DFT results

InGaZnO4 (R3m) with La on 11.1% of the In sites (1.4×10²¹ cm⁻³), crystal with Ga and Zn in separate layers, periodic array of neutral dopants, at the undoped r2SCAN lattice, no spin-orbit coupling by DFT (r2SCAN) (remark: not checked against measurements) -> dopant scattering potential for electrons (rms matrix element times cell volume, between states 0.73 Å⁻¹ apart and 1.51 eV from the band edge) 19 eV Å³
GaAs (F-43m) with P on 1.56% of the As sites (3.4×10²⁰ cm⁻³), periodic array of neutral dopants, at the undoped r2SCAN lattice, no spin-orbit coupling by DFT (r2SCAN) (remark: not checked against measurements) -> dopant scattering potential for electrons (rms matrix element times cell volume, between states 0.96 Å⁻¹ apart and 0.43 eV from the band edge) 12 eV Å³
InGaZnO$_{4}$ (R3m) containing 1.4×10²¹ cm⁻³ of Sr_Zn defects (11.1% of Zn sites), crystal with separate Ga and Zn layers, neutral dopants in a periodic supercell, undoped r2SCAN lattice parameters, without SOC by HSE06 on r²SCAN geometries (remark: not checked against measurements) -> dopant scattering potential for electrons (rms matrix element times cell volume, between states 0.73 Å⁻¹ apart and 1.51 eV from the band edge) 20 eV Å³
InGaZnO$_{4}$:Tl (R3m) at a doping concentration of 7.7×10²⁰ cm⁻³ (6.25% of Ga replaced), crystal with separate Ga and Zn layers, neutral dopants in a periodic supercell, undoped r2SCAN lattice parameters, without SOC by LAK on r²SCAN geometries (remark: not checked against measurements) -> dopant scattering potential for electrons (rms matrix element times cell volume, between states 0.60 Å⁻¹ apart and 1.09 eV from the band edge) 220 eV Å³
bulk BAs (F-43m) in which 1.56% of the arsenic sites are occupied by selenium (impurity density 5.7×10²⁰ cm⁻³), periodically doped with neutral impurities, r2SCAN cell parameters from before doping, excluding SOC by LAK on r²SCAN geometries (remark: not checked against measurements) -> dopant scattering potential for electrons (rms matrix element times cell volume, between states 0.66 Å⁻¹ apart and 0.01 eV from the band edge) 5 eV Å³
GaN (P63mc) with Bi on 1.39% of the N sites (6.1×10²⁰ cm⁻³), periodic array of neutral dopants, at the undoped r2SCAN lattice, no spin-orbit coupling by DFT (r2SCAN) (remark: not checked against measurements) -> dopant scattering potential for electrons (rms matrix element times cell volume, between states 0.40 Å⁻¹ apart and 0.65 eV from the band edge) 60 eV Å³
AlAs:S (F-43m, [S] = 1.4×10²¹ cm⁻³, 6.25% of the As sublattice), periodically doped with neutral impurities, r2SCAN cell parameters from before doping, excluding SOC by DFT (r2SCAN) (remark: not checked against measurements) -> dopant scattering potential for electrons (rms matrix element times cell volume, between states 1.11 Å⁻¹ apart and 0.00 eV from the band edge) 35 eV Å³
bulk InSb (F-43m) in which 3.12% of the antimony sites are occupied by tellurium (impurity density 4.5×10²⁰ cm⁻³), neutral dopants in a periodic supercell, lattice constants fixed at the undoped r2SCAN+rVV10 values, without SOC by DFT (r2SCAN) (remark: not checked against measurements) -> dopant scattering potential for electrons (rms matrix element times cell volume, between states 0.83 Å⁻¹ apart and 0.74 eV from the band edge) 58 eV Å³